Calculated properties

Q: What does DFT (LDA) give for Cd2BiSbO6 (R3, rhombohedral) (remark: doubtful: it includes the strain energy of another functional's geometry)?
A: The energy of mixing from CdBiO3 and CdSbO3 in the R3 structure is -126.1 meV/atom.